- CrSi (space group Cmcm): r²SCAN maximum local magnetic moment 2.24 Bohr magnetons, net magnetization 0.00 T, absolute value of the spin polarization at EF 0.00 %, min(E_non-FM) − EFM -43.3 meV per magnetic atom
- MnAg4O3S (space group P1): r2SCAN+rVV10 (remark: the magnetic order is undecided) maximum local magnetic moment 4.23 Bohr magnetons, net magnetization 0.00 T, absolute value of the spin polarization at EF 0.00 %, min(E_non-FM) − EFM -31 meV per magnetic atom
- Li2MgTi3Sb2Te3 (space group P63mc): r²SCAN maximum local magnetic moment 1.24 Bohr magnetons, net magnetization 0.00 T, absolute value of the spin polarization at EF 0.00 %, min(E_non-FM) − EFM -49 meV per magnetic atom
- Mg2Ti2Se5 (space group P1): r2SCAN+rVV10 (remark: the magnetic order is undecided) maximum local magnetic moment 0.85 Bohr magnetons, absolute value of the spin polarization at EF 46 %, min(E_non-FM) − EFM -2 meV per magnetic atom
- InAgLa2 (space group Fm-3m): r²SCAN (remark: the magnetic order is undecided) maximum local magnetic moment 0.08 Bohr magnetons, net magnetization 0.03 T, absolute value of the spin polarization at EF 44 %, min(E_non-FM) − EFM 2 meV per magnetic atom
- VLaP2 (space group Cmm2): r2SCAN+rVV10 maximum local magnetic moment 0.38 Bohr magnetons, net magnetization 0.00 T, absolute value of the spin polarization at EF 5 %
- Cu3Co2La (space group P6/mmm): r²SCAN maximum local magnetic moment 1.70 Bohr magnetons, net magnetization 0.00 T, absolute value of the spin polarization at EF 0.00 %, min(E_non-FM) − EFM -11 meV per magnetic atom
- W2Fe4MgBa5Rb2O19 (space group P63mc): r2SCANh (remark: the magnetic order is undecided) maximum local magnetic moment 3.87 Bohr magnetons, net magnetization 0.00 T, min(E_non-FM) − EFM -354 meV per magnetic atom
- AlMn5WTa2 (space group Imma): r²SCAN maximum local magnetic moment 2.63 Bohr magnetons, net magnetization 0.00 T, absolute value of the spin polarization at EF 0.00 %
- IrFe (space group Pm-3m): r²SCAN maximum local magnetic moment 3.35 Bohr magnetons, net magnetization 0.00 T, absolute value of the spin polarization at EF 0.00 %, min(E_non-FM) − EFM -138.2 meV per magnetic atom
- Sn2WV (space group P-3m1): r²SCAN maximum local magnetic moment 1.46 Bohr magnetons, net magnetization 0.02 T, absolute value of the spin polarization at EF 2 %
- Fe8BaK7Se8S8 (space group P-4m2): r2SCAN+rVV10 maximum local magnetic moment 3.38 Bohr magnetons, net magnetization 0.00 T, absolute value of the spin polarization at EF 0.00 %, min(E_non-FM) − EFM -378 meV per magnetic atom
- SrN (space group C2/m): r²SCAN maximum local magnetic moment 0.25 Bohr magnetons, net magnetization 0.00 T, min(E_non-FM) − EFM -63 meV per magnetic atom
- Fe3MnF10 (space group P1): r2SCAN+U maximum local magnetic moment 4.14 Bohr magnetons, net magnetization 0.00 T, min(E_non-FM) − EFM -86 meV per magnetic atom
- ZnCr2 (space group P-3m1): r²SCAN maximum local magnetic moment 2.77 Bohr magnetons, net magnetization 0.00 T, absolute value of the spin polarization at EF 0.00 %, min(E_non-FM) − EFM -268 meV per magnetic atom
- W9MgO24 (space group R3): r2SCAN+U (remark: the magnetic order is undecided) maximum local magnetic moment 1.36 Bohr magnetons, net magnetization 0.04 T, min(E_non-FM) − EFM -16 meV per magnetic atom
- OsCuO3 (space group C2/m): r2SCAN+U maximum local magnetic moment 1.08 Bohr magnetons, net magnetization 0.00 T, min(E_non-FM) − EFM -174 meV per magnetic atom
- Ti5Li4Sb2Te5 (space group R-3m): r²SCAN maximum local magnetic moment 1.38 Bohr magnetons, net magnetization 0.00 T, absolute value of the spin polarization at EF 0.00 %, min(E_non-FM) − EFM -29 meV per magnetic atom
- Ni2YLaTe5 (space group P1): r2SCAN+rVV10 maximum local magnetic moment 0.92 Bohr magnetons, net magnetization 0.01 T, absolute value of the spin polarization at EF 30 %
- Ti3MnSe6S2 (space group C2/m): r2SCAN+rVV10 maximum local magnetic moment 3.09 Bohr magnetons, net magnetization 0.00 T, absolute value of the spin polarization at EF 0.00 %, min(E_non-FM) − EFM -6 meV per magnetic atom
- PtCoFe6 (space group R-3m): r²SCAN maximum local magnetic moment 3.05 Bohr magnetons, net magnetization 2.29 T, absolute value of the spin polarization at EF 31 %, min(E_non-FM) − EFM 103 meV per magnetic atom
- TcTi2Sr3O9 (space group C2/m): r2SCAN+U maximum local magnetic moment 1.55 Bohr magnetons, net magnetization 0.00 T, min(E_non-FM) − EFM -75 meV per magnetic atom
- Y9C (space group P63/mcm): r²SCAN maximum local magnetic moment 0.45 Bohr magnetons, net magnetization 0.26 T, absolute value of the spin polarization at EF 57 %
- Fe2SBr2 (space group C2/m): r2SCAN+rVV10 maximum local magnetic moment 3.42 Bohr magnetons, net magnetization 0.00 T
- Y3Si (space group Cmcm): r²SCAN maximum local magnetic moment 0.24 Bohr magnetons, net magnetization 0.00 T, absolute value of the spin polarization at EF 0.00 %, min(E_non-FM) − EFM -14.2 meV per magnetic atom
- Cr3ScAs3 (space group C2/m): r2SCAN+rVV10 maximum local magnetic moment 3.21 Bohr magnetons, net magnetization 0.00 T, absolute value of the spin polarization at EF 0.00 %, min(E_non-FM) − EFM -92 meV per magnetic atom
- BiPdCo2 (space group Pmc21): r2SCAN+rVV10 (remark: the magnetic order is undecided) maximum local magnetic moment 1.98 Bohr magnetons, net magnetization 0.65 T, absolute value of the spin polarization at EF 42 %, min(E_non-FM) − EFM 0.0 meV per magnetic atom
- Ni2Cu2O5 (space group P3m1): r2SCAN+U maximum local magnetic moment 1.67 Bohr magnetons, net magnetization 0.22 T, absolute value of the spin polarization at EF 73 %
- CoMn3ZrSc (space group Cmc21): r²SCAN (remark: the magnetic order is undecided) maximum local magnetic moment 3.18 Bohr magnetons, net magnetization 0.31 T, absolute value of the spin polarization at EF 3 %, min(E_non-FM) − EFM -70 meV per magnetic atom
- MoFeCsO5 (space group Pnma): r2SCAN+U maximum local magnetic moment 3.65 Bohr magnetons, net magnetization 0.00 T, min(E_non-FM) − EFM -244 meV per magnetic atom
- Zn2MnHf (space group Pmn21): r²SCAN maximum local magnetic moment 3.98 Bohr magnetons, net magnetization 0.52 T, absolute value of the spin polarization at EF 14 %, min(E_non-FM) − EFM 17 meV per magnetic atom
- LuScVFe3 (space group P63mc): r²SCAN maximum local magnetic moment 2.46 Bohr magnetons, net magnetization 0.33 T, absolute value of the spin polarization at EF 21 %